DFT results

Stillinger-Weber (force field) predicts that Hg3SeTe3Zn (space group Pmm2) (+0.8% biaxial strain in the (001) plane) has a volume of 31.1 Å3/atom.